* diamond cubic silicon (Fd-3m, cubic), v_Si–Sn_Si center, charge -1, spin 1/2, about C2h symmetry, nucleus: Si with 4 Si at 2.35 to 2.36 Å, 3.9 Å from the atom with the most spin, mean of 4 alike: PBEsol on HSE06 geometries (remark: sensitive to the k-mesh) net spin on the atom (in its Voronoi cell) 0.015 electrons